ωB97M-V/SMD//B3LYP-D4 predicts that the cleavage of the Ge–Si bond by aqueous OH⁻ in the Ge(OH)₃-SiH₃ cluster model of SiGe (3 additional explicit H₂O, etchant at 1 mol L⁻¹, associative reaction path) (remark: this method missed its lab check) has a ΔG of the product complex vs. separated reactants (25 °C) of -26.8 kJ mol⁻¹.
DLPNO-CCSD(T)/CBS//B3LYP-D4 plus ωB97M-V/SMD solvation predicts that the aqueous cleavage of the Si-Si bond of SiH2(OH)-SiH2BH3⁻ (a cluster model of boron-doped silicon) by OH⁻ (3 additional explicit H₂O, etchant at 1 mol L⁻¹, associative reaction path) (remark: this method missed its lab check; continuum solvation is poor at so high a charge) has a ΔG of the product complex vs. separated reactants (25 °C) of -107.9 kJ mol⁻¹.
ωB97M-V/C-PCM//B3LYP-D4 gives the aqueous reaction in which ethaneperoxoic acid oxidizes Si(OH)F₂-H at its Si–H bond (reactants plus 3 explicit H2O, etchant conc. 1 M, multistep oxidative route) (remark: this method missed its lab check) a ΔG of the product complex vs. separated reactants (25 °C) of -428.9 kJ mol⁻¹.
ωB97M-V/SMD//B3LYP-D4 gives the combined attack of HF and H₃O⁺ on a Ge(OH)₃-OGeH₃ cluster representing GeO₂ with Ge–O bond rupture in aqueous medium (3 extra explicit H2O, [preassociated etchant] = 1 M, associative mechanism) (remark: this method missed its lab check) a ΔG of the product complex vs. separated reactants (25 °C) of 10.8 kJ mol⁻¹.
DLPNO-CCSD(T)/CBS//B3LYP-D4 plus ωB97M-V/SMD solvation gives the combined attack of HF and H₃O⁺ on a Si(OH)₂F-OSi(OH)₃ cluster representing SiO₂ with Si–O bond rupture in aqueous medium (3 extra explicit H2O, [preassociated etchant] = 1 M, associative mechanism) (remark: this method missed its lab check) a ΔG of the product complex vs. separated reactants (25 °C) of 15.9 kJ mol⁻¹.
PBE0-D3(BJ)/SMD//B3LYP-D4 predicts that the aqueous cleavage of the Si-Si bond of Si(SiH3)(OH)F-SiH3 (a cluster model of silicon) by HF2⁻ (3 further explicit waters, etchant at 1 mol/L, associative path) (remark: this method missed its lab check) has a ΔG of the product complex vs. separated reactants (25 °C) of -102.2 kJ mol⁻¹.
DLPNO-CCSD(T)/CBS//B3LYP-D4 plus ωB97M-V/SMD solvation gives Si–Ge bond cleavage in Si(GeH₃)(OH)₂-GeH₃ (a cluster model of SiGe) by F⁻ in aqueous solution (3 additional explicit H₂O, etchant at 1 mol L⁻¹, associative reaction path) (remark: this method missed its lab check) a ΔG of the product complex vs. separated reactants (25 °C) of -68.5 kJ mol⁻¹.
LC-ωPBE-D3(BJ)/SMD//B3LYP-D4 predicts that the aqueous cleavage of the Si-Si bond of Si(SiH3)(NH2)(OH)-SiH3 (a cluster model of silicon with nitrogen) by OH⁻ (3 additional explicit H₂O, etchant at 1 mol L⁻¹, associative reaction path) (remark: this method missed its lab check) has a ΔG of the product complex vs. separated reactants (25 °C) of -95.4 kJ mol⁻¹.
LC-ωPBE-D3(BJ)/SMD//B3LYP-D4 predicts that the aqueous cleavage of the Si-O bond of Si(OH)3-OSi(OH)3 (a cluster model of SiO2) by HF2⁻ (3 further explicit waters, etchant at 1 mol/L, associative path) (remark: this method missed its lab check) has a ΔG of the product complex vs. separated reactants (25 °C) of 3.6 kJ mol⁻¹.
r²SCAN-D4/SMD//B3LYP-D4 predicts that the aqueous Si(OH)₃-SnH₃ + HF reaction (Si–Sn cleavage, SiGeSn cluster model) (3 additional explicit H₂O, etchant at 1 mol L⁻¹, associative reaction path) (remark: this method missed its lab check) has a ΔG of the product complex vs. separated reactants (25 °C) of -93.1 kJ mol⁻¹.
r²SCAN-D4/SMD//B3LYP-D4 predicts that aqueous Ge-H scission on germanium (Ge(GeH₃)₂F-H cluster) with F⁻ as the etching species (3 additional explicit H₂O, etchant at 1 mol L⁻¹, associative reaction path) (remark: this method missed its lab check; a structure keeps a stray imaginary mode) has a ΔG of the product complex vs. separated reactants (25 °C) of 2.5 kJ mol⁻¹.
ωB97M-V/SMD//B3LYP-D4 gives the aqueous hydrolysis of the Si-N bond of Si(NH₂)₃-NHSiH₃ (Si3N4 cluster model) assisted by F⁻ (3 additional explicit H₂O, etchant at 1 mol L⁻¹, associative reaction path) (remark: this method missed its lab check) a ΔG of the product complex vs. separated reactants (25 °C) of -14.7 kJ mol⁻¹.